First-principles data

Within HSE06 ΔSCF on r2SCAN+rVV10 geometries, an N atom (in C2H7NSi; bonded to 2 C and Si) of the adsorbed product of the step O-H* + O-SiH(NMe2)2* → (O)2SiH(NMe2)* + HNMe2 (earlier: SiH(NMe2)3 binds at O-H and loses NMe2 as HNMe2) on am-SiO2 with a surface OH concentration of 4.1 per nm² (coverage 0.69 per nm²) (remark: not checked against measurements; one small patch, and a learned potential made the glass; the surface is metastable, as it has a lower form; the product may have lower forms) is found to have a N 1s core-level shift relative to N bonded to 2 C and Si in gas-phase SiH(NMe2)3 of 0.61 eV.